Simulation summary

Calculations on tetragonal CaTiO3 (I4/mcm) with TPSS yield a calculated band-gap energy of 2.4 eV. Measurements on CaTiO3 (perovskite) find a band gap of 3.5 eV (approximate value).
With DFT (PBEsol), we obtain for C (carbon) (Fd-3m) a conduction-band effective mass of 0.39 m0. When it is measured, the electron mass is 0.386 m_e (diamond, single crystal, conductivity, time-resolved cyclotron resonance).
With DFT (PBE), we obtain for InAlP2 (P-4m2) (ε_[110] = -1%, uniaxial) an elastic strain energy of 0.543 meV/atom and a uniaxial stress (tension positive) of -0.685 GPa.
With PET-OMat-S+D3(BJ) (machine-learned potential), we obtain for ZnGaAlSe4 (I-4) a bulk elastic modulus of 43 GPa.
Calculations on FeCo3PtNi3 (P4mm) (ε_[001] = -1%, uniaxial) with DFT (PBE) yield an a-axis length of 3.622 angstrom, a lattice constant c of 7.095 angstrom, a crystallographic density Dx of 10.77 g cm⁻³, an avg. NN distance rNN of 2.507 angstrom, a d_min(Ni–first shell) of 2.489 angstrom and a longest center-to-vertex distance in the Ni coordination polyhedron of 2.604 angstrom.
Calculations on Al3P2As (I-4m2) with PBE+D4 yield a bulk elastic modulus of 83 GPa.
With hybrid DFT (HSE06), we obtain for PbSc2ZrO6 (P21/c) a calculated Eg (direct) of 2.610 eV.
Calculations on OsTcO6 (P4/mmm) (+1% uniaxial strain along [001]) with DFT (PBEsol) yield an average volume per atom of 13 Å³ per atom.
With PBE+D3(BJ), we obtain for 1T-PtSe2 (P-3m1) (-1.5% biaxial strain in the (0001) plane) a mean density of states in a window of roughly ±0.2 eV centred on EF of 0.243 states/eV per atom, an elastic strain energy of 5.437 meV/atom and an avg. in-plane stress (+ = tension) of -2.939 GPa.
Calculations on fcc rhodium metal with DFT (PBE) yield a bulk elastic modulus of 258 GPa. When Rh (Fm-3m) is measured, the bulk modulus is 282 GPa (fcc).
Calculations on Cd2GeSiO6 (R3) with SevenNet-0 (machine-learned potential) yield a bulk elastic modulus of 152 GPa.
With MACE-MPA-0 (machine-learned potential), we obtain for TiTaC2 (P4/mmm) (uniaxial strain ∥ [100]: +2%, transverse dimensions constant) an elastic strain energy of 7.685 meV/atom and a uniaxial stress (tension positive) of 11.27 GPa.